Computed values

Formula, Symmetry, System, Method, Result
GaAs, F-43m, "C on Ga's site at the Ga core of the 30° Shockley partial, Burgers vector 1/6⟨112⟩, line along ⟨110⟩, glide plane (111), core structure: glide set, with its core atoms paired along the line, one defect per 16.0 Å of line", r²SCAN, "distance between C and its closest neighboring atom at the core, charge +1 2.04 Å; Löwdin charge on C at the dislocation core in charge state +1 -0.54 e; distance of the lowest-energy site from the dislocation core centre, charge state +1 0.8 Å; excess Voronoi volume of its most stable site in the clean dislocation core, for charge state +1 -0.4 %"
Ti, P6_3/mmc, C on an interstitial site at the deformation-type I2 stacking fault on (0001), r²SCAN, "d_min(C–X) at the minimum-energy site in the fault, X = any neighbouring atom 2.091 Å; nearest-neighbor distance of C far from the fault 2.084 Å; V_rel (far from the fault) 7.0 Å3"